Benchmark for ThAl3 (P63/mmc)

Lattice constant a. Calculations give 6.542 Å with DFT-r2SCAN. Measurements give 6.5 Å (Ni3Sn type).

Lattice constant c. Calculations give 4.578 Å with DFT-r2SCAN. Measurements give 4.62 Å and 4.626 Å (hexagonal, X-ray diffraction).

Formation energy. Calculations give -0.387 eV/atom with DFT-PBEsol, -0.416 eV/atom with MACE-MPA-0 (machine-learned potential), -0.429 eV/atom with DFT-r2SCAN, -0.419 eV/atom with r2SCAN+rVV10, -0.439 eV/atom with r2SCAN+SOC and -0.391 eV/atom with DFT (LDA). In the lab it is -26.7 kcal/mol, or -0.289 eV/atom (formation enthalpy, 298 K).

Band gap. Calculations give 0.00 eV with r2SCAN+rVV10, 0.00 eV with DFT-PBEsol, 0.00 eV with r2SCAN+SOC, 0.00 eV with DFT (LDA) and 0.00 eV with DFT-r2SCAN. In the lab it is 0 eV (a metal, no gap).

Density. Calculations give 6.26 g/cm³ with DFT-PBEsol, 6.12 g/cm³ with DFT-r2SCAN and 6.17 g/cm³ with r2SCAN+rVV10. Measurements give 6.141 g/cm³ (X-ray density) and 6.14 g/cm³ (hexagonal, powder, experimental density; X-ray density is identical).